First-principles data

* La12Zn3Al in P4/mmm: HSE06 computed E_gap 0.00 eV
* Al₃Ni₃PtCo in Amm2, +1.5% biaxial strain in (010), no Poisson relaxation: HSE06 computed E_gap 0.00 eV
* Pt₅Mn₄ in I4/mmm: HSE06 (remark: not the ground state) computed E_gap 0.00 eV
* In₂NaBr₃ in Immm: LAK computed E_gap 2.01 eV
* KLiCdSe2 in C2/m: r²SCAN computed E_gap 2.01 eV
* MnAg₂MgO₄ in P2/m, biaxial ε_∥ = -1.5%, (001) plane: PBEsol+DMFT computed E_gap 1.50 eV
* Sc₆TeO₁₂ in R3̄: SOGGA11 computed E_gap 4.27 eV
* AuAgK₂Rb₂P₂ in Pm: M06 computed E_gap 2.40 eV
* FeC₆Ge₂N₆ in P3̄, P = 1 GPa: HSE06 (remark: doubtful: the cells may differ in a second way, such as a distortion that only some of them made, so their differences needn't come from the stated change) computed E_gap 4.93 eV
* GeS₂ (germanium disulfide) in P4₂/nmc: r²SCAN0 computed E_gap 3.32 eV; vs observed: GeS2 (amorphous, glass): optical gap 3.2 eV (approximate)
* Ta₂Pb₃NaO₉ in P3̄m1: r²SCAN computed E_gap 0.00 eV
* TaTiGe₂Si₂ in F222: HSE06 computed E_gap 0.00 eV